Computed values

Q: What does RPBE give for Cu15Sb4BTe20 [#82] (slab: large) (remark: +0.74 eV on another face)?
A: The RPBE adsorption energy difference (H2O minus NH3) is 0.30 eV.